Calculated properties

We ran PBEsol+DMFT on Fe2CuAuO4 (P-6m2) (+2.4% (0001) biaxial strain, out-of-plane dimension fixed) and found that its largest lasting moment of a d shell in the paramagnet is 4.764 μB and its largest instantaneous moment of a d shell is 4.787 μB.
We ran PBEsol on Co4NiTa (F-43m) and found that its computed band gap is 0.00 eV.